First-principles data

Task: estimate the SevenNet-0 (machine-learned potential) result for Hf<sub>5</sub>Se<sub>4</sub> (space group I4/m).
Answer: formation energy -0.96 eV per atom

Task: estimate the r2SCAN result for Zr<sub>2</sub>VAg (space group P4/mmm).
Answer: density of states within about 0.2 eV of the Fermi level 1.053 states/eV per atom and mean Fermi velocity 2.932 10⁵ m/s

Q: What does PBE0 give for In<sub>3</sub>AlSbP<sub>2</sub>As (space group Ima2) (-2% isotropic strain within the (001) plane)?
A: The calculated smallest direct gap is 1.365 eV.

Task: estimate the PBEsol result for RbRhS<sub>2</sub> (space group R-3m).
Answer: bulk modulus 72 GPa